According to HISS, a lead-for-silicon substitution in beta-silicon nitride (overall spin moment 0 μB when the defect charge is 0, 1 μB when it is -1) (remark: one charge is never the lowest (negative U); such values missed their lab check) has a relaxation energy in charge state 0, from the equilibrium geometry of charge state -1 of 1.10 eV, an electron–phonon coupling strength (Huang–Rhys factor) in charge state 0, from the geometry of charge state -1 of 17, an energy of the effective phonon mode at charge 0, 1D configuration coordinate for the 0/-1 transition of 56 meV, a relaxation energy in charge state -1, from the equilibrium geometry of charge state 0 of 1.05 eV, an electron–phonon coupling strength (Huang–Rhys factor) in charge state -1, from the geometry of charge state 0 of 18 and an energy of the effective phonon mode at charge -1, 1D configuration coordinate for the 0/-1 transition of 51 meV.
According to DD-r²SCAN, a tungsten interstitial defect in gallium nitride (overall spin moment 1 μB when the defect charge is +1, 0 μB when it is 0) (remark: the same atoms are lower as another defect; such values missed their lab check) has a relaxation energy in charge state +1, from the equilibrium geometry of charge state 0 of 0.54 eV, an electron–phonon coupling strength (Huang–Rhys factor) in charge state +1, from the geometry of charge state 0 of 17, an energy of the effective phonon mode at charge +1, 1D configuration coordinate for the +1/0 transition of 25 meV, a relaxation energy in charge state 0, from the equilibrium geometry of charge state +1 of 0.55 eV, an electron–phonon coupling strength (Huang–Rhys factor) in charge state 0, from the geometry of charge state +1 of 18 and an energy of the effective phonon mode at charge 0, 1D configuration coordinate for the +1/0 transition of 25 meV.
At the r2SCAN meta-GGA level, a substitutional tin atom paired with a monovacancy in silicon (overall spin moment 1 μB when the defect charge is -1, 0 μB when it is -2) (remark: it has rearranged away from the named sites; one charge would lose its carrier to a band; such values missed their lab check) shows a relaxation energy in charge state -1, from the equilibrium geometry of charge state -2 of 0.03 eV, an electron–phonon coupling strength (Huang–Rhys factor) in charge state -1, from the geometry of charge state -2 of 1.0, an energy of the effective phonon mode at charge -1, 1D configuration coordinate for the -1/-2 transition of 27 meV, a relaxation energy in charge state -2, from the equilibrium geometry of charge state -1 of 0.03 eV, an electron–phonon coupling strength (Huang–Rhys factor) in charge state -2, from the geometry of charge state -1 of 1.1 and an energy of the effective phonon mode at charge -2, 1D configuration coordinate for the -1/-2 transition of 29 meV.
According to r2SCAN meta-GGA, N on O's site in InGaZnO4 in P2/m (with its cations ordered, on the O site with 3 In + 1 Zn neighbours at a mean 2.12 Å, net spin 1 μB at charge +4 and 2 μB at charge +3, in a metastable form at charge +3) (remark: it has rearranged away from the named sites; one charge is never the lowest (negative U); an unsure charge correction; such values missed their lab check) has a relaxation energy in charge state +4, from the equilibrium geometry of charge state +3 of 0.93 eV, an electron–phonon coupling strength (Huang–Rhys factor) in charge state +4, from the geometry of charge state +3 of 42, an energy of the effective phonon mode at charge +4, 1D configuration coordinate for the +4/+3 transition of 18 meV and an energy of the effective phonon mode at charge +3, 1D configuration coordinate for the +4/+3 transition of 14 meV.
According to HISS, a lanthanum-for-hafnium substitution paired with a hydrogen interstitial defect in monoclinic hafnium oxide (overall spin moment 0 μB when the defect charge is 0, 1 μB when it is -1) (remark: one charge is never the lowest (negative U); from an extrapolated curve; such values missed their lab check) has a relaxation energy in charge state -1, from the equilibrium geometry of charge state 0 of 0.90 eV and an electron–phonon coupling strength (Huang–Rhys factor) in charge state -1, from the geometry of charge state 0 of 24.
At the DD-r²SCAN level, a silver interstitial defect in 4H-silicon carbide in P6_3mc, No. 186 (overall spin moment 0 μB when the defect charge is +1, 1 μB when it is 0) (remark: one charge is never the lowest (negative U); from an extrapolated curve; such values missed their lab check) shows a relaxation energy in charge state 0, from the equilibrium geometry of charge state +1 of 1.54 eV.
At the HSE06 hybrid DFT level, a tantalum-for-silicon substitution in zinc-blende SiGe (ordered alloy, total magnetic moment 0 μB for q = +1 and 1 μB for q = 0, metastable configuration for q = +1) (remark: such values missed their lab check) shows a relaxation energy in charge state +1, from the equilibrium geometry of charge state 0 of 0.03 eV, an electron–phonon coupling strength (Huang–Rhys factor) in charge state +1, from the geometry of charge state 0 of 1.6, an energy of the effective phonon mode at charge +1, 1D configuration coordinate for the +1/0 transition of 20 meV, a relaxation energy in charge state 0, from the equilibrium geometry of charge state +1 of 0.03 eV, an electron–phonon coupling strength (Huang–Rhys factor) in charge state 0, from the geometry of charge state +1 of 1.6 and an energy of the effective phonon mode at charge 0, 1D configuration coordinate for the +1/0 transition of 20 meV.
At the DD-r²SCAN level, a bromine-for-oxygen substitution in alpha-alumina in R-3c, No. 167 (overall spin moment 0 μB when the defect charge is +1, 1 μB when it is 0) (remark: one charge is never the lowest (negative U); from an extrapolated curve; such values missed their lab check) shows a relaxation energy in charge state 0, from the equilibrium geometry of charge state +1 of 2.93 eV.
According to HSE06 hybrid DFT, a magnesium-for-silicon substitution paired with a hydrogen interstitial defect in α-quartz silica in P3_221, No. 154 (total magnetization (μB): 0 for q = +1, 1 for q = 0, metastable minimum for q = 0) (remark: it has rearranged away from the named sites; a lower electronic state was found; such values missed their lab check) has a relaxation energy in charge state +1, from the equilibrium geometry of charge state 0 of 2.85 eV and a relaxation energy in charge state 0, from the equilibrium geometry of charge state +1 of 4.86 eV.
At the HSE06 hybrid DFT level, a platinum-for-gallium substitution in CuAu-type InGaAs2 (overall spin moment 1 μB when the defect charge is 0, 0 μB when it is -1) (remark: such values missed their lab check) shows a relaxation energy in charge state 0, from the equilibrium geometry of charge state -1 of 0.17 eV, an electron–phonon coupling strength (Huang–Rhys factor) in charge state 0, from the geometry of charge state -1 of 17, an energy of the effective phonon mode at charge 0, 1D configuration coordinate for the 0/-1 transition of 9 meV, a relaxation energy in charge state -1, from the equilibrium geometry of charge state 0 of 0.15 eV, an electron–phonon coupling strength (Huang–Rhys factor) in charge state -1, from the geometry of charge state 0 of 16 and an energy of the effective phonon mode at charge -1, 1D configuration coordinate for the 0/-1 transition of 8 meV.
At the HSE06 hybrid DFT level, a vacancy of La in hexagonal La2O3 in P-3m1 (net spin 0 μB at charge -1 and 1 μB at charge -2, in a metastable form at charge -2) (remark: a lower electronic state was found; one charge is never the lowest (negative U); such values missed their lab check) shows a relaxation energy in charge state -1, from the equilibrium geometry of charge state -2 of 2.66 eV and a relaxation energy in charge state -2, from the equilibrium geometry of charge state -1 of 3.36 eV.
At the r2SCAN meta-GGA level, Cd on Al's site in wurtzite AlN in P63mc (net spin 2 μB at charge +1 and 1 μB at charge 0) (remark: such values missed their lab check) shows a relaxation energy in charge state +1, from the equilibrium geometry of charge state 0 of 0.36 eV, an electron–phonon coupling strength (Huang–Rhys factor) in charge state +1, from the geometry of charge state 0 of 5.5, an energy of the effective phonon mode at charge +1, 1D configuration coordinate for the +1/0 transition of 44 meV, a relaxation energy in charge state 0, from the equilibrium geometry of charge state +1 of 0.40 eV, an electron–phonon coupling strength (Huang–Rhys factor) in charge state 0, from the geometry of charge state +1 of 5.8 and an energy of the effective phonon mode at charge 0, 1D configuration coordinate for the +1/0 transition of 50 meV.
According to HSE06 hybrid DFT, a sulfur-for-oxygen substitution in monoclinic zirconia (3-coordinate O site, mean O–Zr bond length 2.09 Å, spin-only moments 0 μB (charge 0) and 1 μB (charge -1)) (remark: such values missed their lab check) has a relaxation energy in charge state 0, from the equilibrium geometry of charge state -1 of 0.80 eV, an electron–phonon coupling strength (Huang–Rhys factor) in charge state 0, from the geometry of charge state -1 of 17, an energy of the effective phonon mode at charge 0, 1D configuration coordinate for the 0/-1 transition of 39 meV and an energy of the effective phonon mode at charge -1, 1D configuration coordinate for the 0/-1 transition of 34 meV.